Compound	Method	Remark	Activation enthalpy at 298 K (one step, from separated reactants) [kJ/mol]	Gibbs energy of activation at 298 K and 1 bar (one step, from separated reactants) [kJ/mol]	Gibbs energy of activation at 500 K and 1 bar (one step, from separated reactants) [kJ/mol]	Gibbs energy of activation at 700 K and 1 bar (one step, from separated reactants) [kJ/mol]
the gas-phase reaction Nb(NEt2)5 + NH3 → Nb(NH2)(NEt2)4 + HNEt2	ωB97M-V//PBE0-D3(BJ)	not checked against measurements; the barrier from the reactants' complex may be much higher	42.1	93	126	157